DFT results

With PET-MAD-S 1.6 (machine-learned potential), we obtain for CaTiPt2Ga in I-4m2 a formation energy of -0.98 eV/atom.